Calculated properties

Calculations on BaNiGa (space group P$\bar{6}$m2) with DFT (r2SCAN) yield a ρλ figure of merit for basal-plane transport of 10.32 10⁻¹⁶ Ω m² and a ρ × λ parallel to the c axis of 18.15 10⁻¹⁶ Ω m².
Calculations on Ni2AlSi (space group Fm-3m) with TM yield an average DOS within approximately ±0.2 eV of the Fermi level of 0.290 states/eV per atom and a ⟨v$_{F}$⟩ of 8.034 10⁵ m/s.
Calculations on CaBe$_{2}$As$_{2}$ (space group P$\bar{3}$m1) with DFT (LDA) yield a theoretical electronic band gap of 0.55 eV.
Calculations on AlInGaBAs$_{4}$ (space group Pm) (at 1.5 GPa) with DFT (PBEsol) yield a softest optical mode frequency at q = 0 (negative if unstable) of 49.08 cm-1.
With DFT (r2SCAN), we obtain for Ba$_{4}$PN (space group P2/m) an average DOS within approximately ±0.2 eV of the Fermi level of 0.514 states/eV per atom, an unscreened plasma energy averaged over polarisation directions of 1.786 eV and a direction-averaged ρλ of 53.74 10⁻¹⁶ Ω m².
Calculations on HfTi$_{2}$C$_{2}$N (space group P3m1) with DFT (r2SCAN) yield an average DOS within approximately ±0.2 eV of the Fermi level of 0.205 states/eV per atom, an unscreened plasma energy averaged over polarisation directions of 4.972 eV, a ħω_p,ab of 5.454 eV, a free-carrier plasma energy in the c direction of 3.828 eV, a direction-averaged ρλ of 14.36 10⁻¹⁶ Ω m² and a ρλ figure of merit for basal-plane transport of 11.98 10⁻¹⁶ Ω m².
With PET-OMat-S (machine-learned potential), we obtain for Pb$_{2}$Ge$_{7}$Si$_{3}$ (space group P3m1) (remark: without LO-TO splitting) a highest Γ-point phonon frequency of 416 cm-1.
With r2SCAN+rVV10, we obtain for Sn$_{2}$PtS$_{3}$Se$_{3}$ (space group P3m1) (remark: doubtful: it includes the strain energy of another functional's geometry) an E$_{f}$ of -0.48 eV atom⁻¹.
Calculations on In$_{4}$NSbPAs (space group Cm) (+0.75% uniaxial strain along [010]) with optB88-vdW yield a theoretical electronic band gap of 0.00 eV.
With SevenNet-l3i5 (machine-learned potential), we obtain for half-Heusler TaIrGe (+0.8% biaxial strain in the (110) plane) a strain-induced change in total energy of 1.610 meV per atom and an average in-plane stress (tensile positive) of 1.765 GPa.
With HISS, we obtain for Cs$_{4}$RbCuO$_{2}$Te (space group P4/mmm) (+1.12% shear strain between [110] and [001]) a theoretical electronic band gap of 2.45 eV.
With DFT (LDA), we obtain for NaGaAs (space group C2/m) (-3% biaxial strain in the (001) plane, other dimensions held) a theoretical electronic band gap of 0.28 eV.
Calculations on CuInSn (space group P4$_{2}$/mmc) with DFT (PBEsol) yield an average DOS within approximately ±0.2 eV of the Fermi level of 0.329 states/eV per atom, a Hill-averaged shear modulus G$_{H}$ of 26.80 GPa, a VRH-averaged elastic modulus E of 71.56 GPa, an unscreened plasma energy averaged over polarisation directions of 7.622 eV, a ħω_p,ab of 7.722 eV and a free-carrier plasma energy in the c direction of 7.419 eV.
Calculations on BeHg$_{4}$Se$_{5}$ (space group I$\bar{4}$) with r2SCAN+SOC yield a volume of 26.2 Å³/atom.
With DFT (LDA), we obtain for SiTe$_{2}$ (space group I$\bar{4}$2d) (remark: doubtful: it relaxed to a cell whose proportions differ from the given one's by over 8%) a stiffness matrix element C33 of 36.40 GPa, a stiffness matrix element C44 of 26.68 GPa, a VRH Poisson's ratio of 0.257, a speed of sound (longitudinal, polycrystalline) of 2.433 km/s, a transverse wave speed c$_{T}$ in a polycrystalline solid of 1.391 km/s and a θ$_{D}$^el of 146.8 K.
With DD-PBE0, we obtain for Mg$_{2}$Cd$_{3}$O$_{5}$ (space group Imm2) a theoretical electronic band gap of 2.44 eV.